Br1 Cl3 Sn1 (Pmn2₁), P = 3 GPa by rVV10 -> lowest zone-center optical phonon frequency (negative if imaginary) 39.32 cm-1
ScZr₂MgN (scandium zirconium magnesium nitride) (P4/mmm), +2.4% (001) biaxial strain, out-of-plane dimension fixed by HISS -> lowest zone-center optical phonon frequency (negative if imaginary) 182.6 cm-1
CaCdGe (calcium cadmium germanide) (P4/nmm) by PET-OMat-S (machine-learned potential) -> lowest zone-center optical phonon frequency (negative if imaginary) 77.98 cm-1
Ba₂Cu₃AgO₄ (barium copper silver oxide) (C2/m) by r²SCAN -> lowest zone-center optical phonon frequency (negative if imaginary) 26.90 cm-1
Ga3 P3 S3 Tl2 (Pm), with the lattice vectors of Tl₂In₃P₃S₃ by GGA-PBEsol -> lowest zone-center optical phonon frequency (negative if imaginary) 30.62 cm-1
RbBaBi intermetallic (P6₃/mmc) by MACE-MPA-0 (machine-learned potential) -> lowest zone-center optical phonon frequency (negative if imaginary) 46.49 cm-1
ScPdCu intermetallic (Cmcm) by GGA-PBEsol -> lowest zone-center optical phonon frequency (negative if imaginary) 77.20 cm-1, λ 0.302, mean free path l_e of conduction electrons at 300 K 7.462 nm
Hg4 Mn1 Se2 Te3 (Imm2) by r²SCAN (remark: not the ground state) -> lowest zone-center optical phonon frequency (negative if imaginary) 13.28 cm-1
MgMo₂O₄ (magnesium molybdenum oxide) (Fd3̄m), P = 9 GPa by r²SCAN -> lowest zone-center optical phonon frequency (negative if imaginary) -541.9 cm-1
Zr4TiNbN6 (P3m1) by SevenNet-0 (machine-learned potential) -> lowest zone-center optical phonon frequency (negative if imaginary) 80.34 cm-1
LaCaPtAl (R3m) by GGA-PBEsol -> lowest zone-center optical phonon frequency (negative if imaginary) 78.92 cm-1
ordered BeMgSe₀.₅Te₁.₅ (P4̄m2), with the lattice vectors of Be₂Mg₂STe₃ by HSE -> lowest zone-center optical phonon frequency (negative if imaginary) 32.81 cm-1
As2 O2 S3 Sr2 (C2/m) by r²SCAN -> lowest zone-center optical phonon frequency (negative if imaginary) -163.7 cm-1, direction-averaged optical dielectric constant 8.574, mean long-wavelength refractive index 2.928
NiAs-type IrSn (P63/mmc) by PET-OMat-S (machine-learned potential) -> lowest zone-center optical phonon frequency (negative if imaginary) 96.55 cm-1
BaCaLa2O5 (Immm) by GGA-PBEsol -> lowest zone-center optical phonon frequency (negative if imaginary) -160.8 cm-1, direction-averaged optical dielectric constant 4.601, mean long-wavelength refractive index 2.145
BaVAsO6 (P312) by PET-OMAD-S (machine-learned potential) -> lowest zone-center optical phonon frequency (negative if imaginary) 36.25 cm-1
As1 La2 Te1 (P4/mmm) by GGA-PBEsol -> lowest zone-center optical phonon frequency (negative if imaginary) 62.48 cm-1, phonon-limited basal-plane resistivity at 300 K 20.73 μΩ cm, ρ_c (phonon-limited, 300 K) 22.52 μΩ cm, λ 0.242, mean free path l_e of conduction electrons at 300 K 10.09 nm
Cd2 Cs2 S1 Se2 (C2/m), under biaxial strain of +2% in the (100) plane by HSE -> lowest zone-center optical phonon frequency (negative if imaginary) 28.32 cm-1
As1 O4 Ta1 (I4₁/a) by MACE-MPA-0+D3(BJ) (machine-learned potential) -> lowest zone-center optical phonon frequency (negative if imaginary) 62.74 cm-1
TaAu₅ intermetallic (C2/m), P = 6 GPa by PET-OMAD-S (machine-learned potential) -> lowest zone-center optical phonon frequency (negative if imaginary) 44.89 cm-1
Au₅Pd intermetallic (R32) by EAM (force field) -> lowest zone-center optical phonon frequency (negative if imaginary) 52.03 cm-1
Ca1 In2 O1 S3 (Cm), with the lattice vectors of CaBi₂S₃O by GGA-PBEsol -> lowest zone-center optical phonon frequency (negative if imaginary) -41.21 cm-1
ordered In₀.₇₅Ga₀.₂₅P₀.₅Sb₀.₅ (R3m), under biaxial strain of +2.4% in the (0001) plane by SevenNet-0 (machine-learned potential) -> lowest zone-center optical phonon frequency (negative if imaginary) 31.60 cm-1
ordered Mg₀.₅Zn₀.₅Te (Pmn2₁) by GGA-PBEsol -> lowest zone-center optical phonon frequency (negative if imaginary) 35.81 cm-1, orientation-averaged phonon thermal conductivity at 300 K 6.853 W/(m·K), mean phonon thermal conductivity κ_ph at 300 K, excluding phonon-isotope scattering 7.032 W/(m·K)
Ca1 S1 Se1 Y1 (R3m) by r²SCAN -> lowest zone-center optical phonon frequency (negative if imaginary) 154.6 cm-1
θ-Ni₂Si by HSE -> lowest zone-center optical phonon frequency (negative if imaginary) 129.1 cm-1
BaAuZnIn intermetallic (R3m) by GGA-PBEsol -> lowest zone-center optical phonon frequency (negative if imaginary) 62.61 cm-1, phonon-limited basal-plane resistivity at 300 K 41.56 μΩ cm, ρ_c (phonon-limited, 300 K) 122.4 μΩ cm, λ 0.873, mean free path l_e of conduction electrons at 300 K 4.170 nm
YNbO₄ (yttrium niobium oxide) (I4₁/amd), [100]–[001] shear strain: +3% by GGA-PBEsol -> lowest zone-center optical phonon frequency (negative if imaginary) 82.14 cm-1, direction-averaged optical dielectric constant 4.085, mean long-wavelength refractive index 2.021
ordered AlSb₀.₆As₀.₄ (Cm), +2.25% (001) biaxial strain, out-of-plane dimension fixed by SevenNet-0 (machine-learned potential) -> lowest zone-center optical phonon frequency (negative if imaginary) 66.50 cm-1
Cs6OTe2 (P-3m1) by r²SCAN+D3(BJ)-ATM -> lowest zone-center optical phonon frequency (negative if imaginary) 22.33 cm-1, direction-averaged optical dielectric constant 4.083, mean long-wavelength refractive index 2.021, refractive index difference n_e − n_o 0.008
SrN₂ (strontium nitride) (C2/c) by GGA-PBEsol -> lowest zone-center optical phonon frequency (negative if imaginary) 116.2 cm-1
Rb₃ReO₄ (rubidium rhenium oxide) (I4̄2m), with the lattice vectors of Cs₃ReO₄ by LDA -> lowest zone-center optical phonon frequency (negative if imaginary) 49.04 cm-1, direction-averaged optical dielectric constant 3.197, mean long-wavelength refractive index 1.788, refractive index difference n_e − n_o -0.037